Calculated properties

* a free-standing (100) film of 6 cation layers cut from monoclinic (P21/c) ZrO2, bare: LDA on r2SCAN+rVV10 geometries (remark: not checked against measurements) surface energy (mean of both faces) 1.82 J/m², energy relative to the bulk monoclinic (P21/c) phase 523.7 meV per cation, magnitude of the difference between its faces' vacuum levels 0.00 eV
* free-standing (100) slab of antipolar orthorhombic (Pbca) HfO2 with 6 cation layers, hkl for a 10.0 × 5.2 × 5.0 Å cell, ε_biax = -1.5%, bare: r2SCAN on r2SCAN+rVV10 geometries (remark: not checked against measurements) surface energy (mean of both faces, relative to the equally strained crystal) 2.19 J/m², energy relative to the bulk monoclinic (P21/c) phase without strain 652.6 meV per cation, energy of the equally strained crystal that it was cut from relative to the bulk monoclinic (P21/c) phase without strain 72.4 meV per cation, magnitude of the difference between its faces' vacuum levels 0.35 eV
* a free-standing (110) film of 8 cation layers cut from monoclinic (P21/c) Hf0.5Zr0.5O2, Hf and Zr in alternate planes, at -3% biaxial strain, bare: HSE06 on r2SCAN+rVV10 geometries (remark: not checked against measurements) surface energy (mean of both faces, relative to the equally strained crystal) 1.58 J/m², energy relative to the bulk monoclinic (P21/c) phase without strain 523.2 meV per cation, energy of the equally strained crystal that it was cut from relative to the bulk monoclinic (P21/c) phase without strain 79.5 meV per cation, magnitude of the difference between its faces' vacuum levels 0.04 eV